Computed values

r2SCAN+rVV10 gives MoO₂Cl₂ on clean InP(110) (undissociated, 0.68 molecules/nm²) a shortest bond from adsorbate Mo to surface P of 2.56 Å, a shortest bond from adsorbate O to surface In of 2.36 Å, a largest change in Mo-Cl bond length on adsorption of 0.176 Å and a largest change in Mo-O bond length on adsorption of 0.060 Å.